First-principles data

* Ta2NbC3 [P-6m2]: PET-OMat-S (machine-learned potential) V/N 13.3 Å³/atom
* SnSiO4 [Cmmm]: rev-vdW-DF2 V/N 10.3 Å³/atom
* In3GaAl2Sb6 [P-4m2]: DFT-PBEsol θD from the mean sound velocity 226.8 K
* MgCuPCl [Pmm2]: DFT-PBE V/N 22.7 Å³/atom
* GeSnO3 [Pm-3m]: LAK V/N 13.3 Å³/atom
* YCd2InO5 [P6_3/mmc]: SevenNet-0 (machine-learned potential) formation energy from the elements -1.89 eV/atom
* PbSrTi2O6 [P4mm]: HSEsol theoretical band gap 3.23 eV [experimental value: Pb0.5Sr0.5TiO3 (alloy): optical gap 3.55 eV (film)]
* LiCu2 [P6/mmm]: PET-OMat-S (machine-learned potential) (remark: without LO-TO splitting) highest optical phonon frequency at Γ 344 cm^-1